{"formula": "MgPb3SnTe5", "sg": "R3m", "case": "R3m order with 21% unlike pairs", "xc": "GAM", "remark": "doubtful: it includes the strain energy of another functional's geometry", "energy relative to the R3m order with 29% unlike pairs [meV/atom]": 1.768}
{"formula": "Ge7Si4Sn3", "sg": "R3m, rhombohedral", "case": "R3m ordering, 43% unlike pairs", "xc": "r2SCAN", "energy relative to the R3m order with 29% unlike pairs [meV/atom]": -0.088}
{"formula": "Hg4Te7Zn3", "sg": "R3m, rhombohedral", "case": "R3m ordering, 43% unlike pairs", "xc": "r2SCAN", "energy relative to the R3m order with 29% unlike pairs [meV/atom]": -0.226}